Computed values

cubic magnesium cadmium telluride (Mg₃CdTe₄) in P4̄3m, cubic, Nb(Cd), an ordered alloy, in the growth that favours it most, with chemical potentials relative to the elements of -0.17 eV for Nb and -0.18 eV for Cd / r2SCAN+rVV10 with HSE06 band edges (remark: an unsure finite-size correction; not checked against measurements) / formation energy with Fermi level at valence band top (charge +3) 0.32 eV
greenockite (cadmium sulfide), Re(Cd), with chemical potentials relative to the elements of 0 eV for Re and 0 eV for Cd / r2SCAN+rVV10 with HSE06 band edges (remark: an unsure finite-size correction; not checked against measurements) / formation energy with Fermi level at valence band top (charge +4) 1.55 eV / formation energy with Fermi level at valence band top (charge +3) 0.89 eV
cristobalite-like germanium diselenide in I4̄2d, tetragonal, Be(Ge), in the growth that favours it most, with chemical potentials relative to the elements of -1.88 eV for Be and -0.9 eV for Ge / r2SCAN+rVV10 with HSE06 band edges (remark: not checked against measurements) / formation energy with Fermi level at valence band top (charge 0) 1.50 eV / formation energy with Fermi level at valence band top (charge -2) 3.44 eV / formation energy with Fermi level in mid gap 1.07 eV
tetragonal indium aluminum phosphide (InAlP₂) in P4̄m2, tetragonal, Sc(In), in the growth that favours it most, with chemical potentials relative to the elements of -3.39 eV for Sc and -0.76 eV for In / r2SCAN with HSE06 band edges (remark: not checked against measurements) / formation energy with Fermi level at valence band top (charge 0) 1.38 eV / formation energy with Fermi level in mid gap 1.38 eV
rhombohedral barium titanate, Liᵢ, in the growth that favours it most, with chemical potentials relative to the elements of -0.41 eV for Li / r2SCAN with HSE06 band edges (remark: a lower state may be missing; not checked against measurements) / formation energy with Fermi level at valence band top (charge +1) -2.14 eV / formation energy with Fermi level in mid gap -0.16 eV
cubic Zn₄SeS₃ in P4̄3m, cubic, I(S), an ordered alloy, in the growth that favours it most, with chemical potentials relative to the elements of -1.06 eV for I and -1.97 eV for S / r2SCAN with HSE06 band edges + a hydrogenic model with r2SCAN's band mass (remark: not converged with the cell's size; not checked against measurements) / formation energy with Fermi level at valence band top (charge 0) 1.85 eV
orthorhombic magnesium zinc oxide (MgZnO₂) in Pmc2₁, orthorhombic, Be(Zn), an ordered alloy, in the growth that favours it most, with chemical potentials relative to the elements of -2.67 eV for Be and 0 eV for Zn / r2SCAN with HSE06 band edges + a polaron self-interaction correction (remark: the host itself is unstable; the chemical potentials are unsure; not checked against measurements) / formation energy with Fermi level at valence band top (charge +1) 0.25 eV
Al3GaP4 in No. 215, Bi substitutional on Al, chemically ordered alloy, growth conditions giving the lowest formation energy, Δμ(Bi) = 0 eV, Δμ(Al) = -1.49 eV with respect to elemental Bi and Al / r2SCAN with HSE06 band edges (remark: not checked against measurements) / formation energy with Fermi level at valence band top (charge +2) -0.04 eV / formation energy with Fermi level at valence band top (charge +1) 0.63 eV / formation energy with Fermi level at valence band top (charge 0) 1.93 eV / formation energy with Fermi level at valence band top (charge -2) 7.28 eV / formation energy with Fermi level in mid gap 1.78 eV